compound	space group	case	functional	computed widest band gap in the vicinity of the Fermi level [eV]	computed energy of the lowest unoccupied state relative to the highest occupied state [eV]	measured
ordered GaP0.75As0.25	Cc, no. 9	neutral hydrogen at an interstitial site, 32-atom simulation cell	r2SCAN meta-GGA	1.103	0.000	GaP0.75As0.25 (alloy, F-43m): band gap 2.12 eV (300 K, indirect, single-crystal epitaxial film, optical measurement)